Simulation summary

| crystal | symmetry | case | theory | remark | result |
|---|---|---|---|---|---|
| orthorhombic V3RhPt4 | Amm2, orthorhombic | - | r2SCAN | - | average volume per atom 14.1 Å³/atom |
| WV3O8 | P2/m | - | PET-OMat-S (machine-learned potential) | doubtful: it relaxed to a cell whose proportions differ from the given one's by over 8% | average volume per atom 10.9 Å³/atom |
| ScCl3 | Pmmn | on the lattice of YCl3 | HSE06+D3 | - | onset of the high-absorption region (α ≥ 10/μm) 5.208 eV; R(589 nm) 8.241 %; n(589 nm) 1.805; k (589 nm) 0.000; n(193 nm) 2.316; k (193 nm) 0.501 |
| monoclinic Pd6Au5In | P2/m, monoclinic | - | PBEsol | doubtful: the average over energy may be far from the value at the Fermi level itself, and can even change the other way | mean density of states in a window of roughly ±0.4 eV centred on EF 0.536 states/eV per atom |
| rhombohedral Ta5W3 | R32, rhombohedral | uniaxial strain ∥ [0001]: +2% | r2SCAN | - | average volume per atom 17.7 Å³/atom |
| orthorhombic TaRuCoAl | Pmmm, orthorhombic | - | LDA | - | magnetic moment 0.08 μ_B/atom |
| cubic Ti3PbO | Pm-3m, cubic | - | AM05 | - | mean density of states in a window of roughly ±0.2 eV centred on EF 1.287 states/eV per atom; spin polarization near the Fermi level -7.18 %; maximum site-projected spin moment 0.514 μ_B |
| cubic RbCaH3 | Pm-3m, cubic | ε_biax = +2.4% in the (001) plane | evGW@r2SCAN | - | calculated direct band gap 7.408 eV |